Computed values

formula & symmetry & system & functional & lattice constant a [Å] & lattice constant c [Å] & mean distance from the doped site to its 4 nearest neighbours [Å] & change in volume per atom [%] \\
\hline
InAlAsSb & R3m & S substituting for As, 1 in 7 & DFT-PBEsol & 4.307 & 21.20 & 2.595 & -0.007 \\